DFT results

NiIr₃ [Pm3̄m, no. 221] by SevenNet-l3i5 (machine-learned potential) => cell volume per atom 14 Å³/atom
NiCuAl₃ [P3m1, no. 156], substitutional Ge on the Al site (Ge(Al)) (next to 6 Al, 2 Cu and 3 Ni), 1 in 18 by DFT (PBE) (remark: doubtful) => electronic density of states near the Fermi level (within about 0.4 eV) 0.224 states/eV per atom